* Ru4PdSi5 (space group P4/mmm): PBEsol bulk modulus 251 GPa